{"compound": "SrIr₂Sn₂ intermetallic", "space_group": "No. 129", "method": "DFT-LDA", "net magnetization [μB/atom]": 0.00}
{"compound": "PrCrTeO6", "space_group": "P-31c", "method": "r²SCAN+U", "remark": "4f moments left out", "net magnetization [μB/atom]": 0.00}
{"compound": "TlMn3S6", "space_group": "P-3m1", "method": "r2SCAN meta-GGA", "remark": "the magnetic order is undecided", "net magnetization [μB/atom]": 0.96}
{"compound": "tetragonal bismuth(III) oxychloride", "method": "HSE06+D3", "net magnetization [μB/atom]": 0.00}
{"compound": "La3Pt8Ga3", "space_group": "C2/m", "method": "r2SCAN meta-GGA", "net magnetization [μB/atom]": 0.00}
{"compound": "barium copper sulfide (BaCu₄S₄)", "space_group": "No. 87", "method": "r²SCAN+rVV10", "net magnetization [μB/atom]": 0.00}
{"compound": "MgB2", "space_group": "I41/amd", "method": "r²SCAN+rVV10", "net magnetization [μB/atom]": 0.00}
{"compound": "strontium lead sulfide (SrPb₃S₄)", "space_group": "No. 166", "method": "r2SCAN meta-GGA", "net magnetization [μB/atom]": 0.00}
{"compound": "Sr2VN3", "space_group": "C2/c", "method": "r2SCAN meta-GGA", "net magnetization [μB/atom]": 0.00}
{"compound": "copper magnesium gallium selenide (CuMgGaSe₃)", "space_group": "No. 8", "method": "r²SCAN+rVV10", "net magnetization [μB/atom]": 0.00}
{"compound": "magnesium hafnium nitride (MgHf₅N₆)", "space_group": "No. 12", "method": "r2SCAN meta-GGA", "net magnetization [μB/atom]": 0.00}
{"compound": "MgZnSe2", "space_group": "Pmn21", "method": "r²SCAN+rVV10", "net magnetization [μB/atom]": 0.00}
{"compound": "barium zinc fluoride (Ba₂Zn₃F₁₀)", "space_group": "No. 12", "method": "r2SCAN meta-GGA", "net magnetization [μB/atom]": 0.00}
{"compound": "gold niobium selenide (AuNb₂Se₆)", "space_group": "No. 12", "method": "r²SCAN+rVV10", "net magnetization [μB/atom]": 0.00}
{"compound": "lanthanum cobalt gallium oxide (La₂CoGaO₆)", "space_group": "No. 148", "method": "r²SCAN+rVV10", "net magnetization [μB/atom]": 0.00}
{"compound": "Y₃CBi", "space_group": "No. 65", "method": "r2SCAN meta-GGA", "net magnetization [μB/atom]": 0.00}
{"compound": "SrLa₄Zn₅ intermetallic", "space_group": "No. 123", "method": "r²SCAN+rVV10", "remark": "the magnetic order is undecided", "net magnetization [μB/atom]": 0.00}
{"compound": "ScAgAl₂ intermetallic", "space_group": "No. 62", "method": "r2SCAN meta-GGA", "net magnetization [μB/atom]": 0.00}
{"compound": "Sc2GeSe", "space_group": "R-3m", "method": "r2SCAN meta-GGA", "net magnetization [μB/atom]": 0.00}
{"compound": "yttrium titanium nitride (Y₈TiN₆)", "space_group": "No. 148", "method": "DFT (PBEsol)", "net magnetization [μB/atom]": 0.00}
{"compound": "NbMn₂ intermetallic", "space_group": "No. 194", "method": "r2SCAN meta-GGA", "net magnetization [μB/atom]": 0.00}
{"compound": "Ba₂InSbSe₅", "space_group": "No. 36", "method": "HSE06 hybrid DFT", "net magnetization [μB/atom]": 0.00}
{"compound": "Heusler Co₂FeIn", "method": "r2SCAN meta-GGA", "net magnetization [μB/atom]": 1.38}
{"compound": "ZrPd₂ intermetallic", "space_group": "No. 71", "method": "r²SCAN+rVV10", "net magnetization [μB/atom]": 0.00}
{"compound": "Sc₂CoGeSi", "space_group": "No. 12", "method": "DFT (PBEsol)", "net magnetization [μB/atom]": 0.00}
{"compound": "Cd₂Si₂As₃P", "space_group": "No. 5", "method": "HSE06 hybrid DFT", "net magnetization [μB/atom]": 0.00}
{"compound": "BiSb₃Te₆", "space_group": "No. 166", "method": "HSE06+D3", "net magnetization [μB/atom]": 0.00}
{"compound": "Ni₂Co(PO₄)₂", "space_group": "No. 14", "method": "r²SCAN+U", "remark": "the magnetic order is undecided", "net magnetization [μB/atom]": 0.23}
{"compound": "alpha-aluminum(III) oxide", "method": "HSE06 hybrid DFT", "net magnetization [μB/atom]": 0.00}
{"compound": "Ag₂BeSiTe₄", "space_group": "No. 82", "method": "r2SCAN meta-GGA", "net magnetization [μB/atom]": 0.00}
{"compound": "Fe₃Co₇ intermetallic", "space_group": "No. 123", "method": "r2SCAN meta-GGA", "net magnetization [μB/atom]": 2.18}
{"compound": "gaspéite (nickelous carbonate)", "method": "r²SCAN+U", "net magnetization [μB/atom]": 0.00}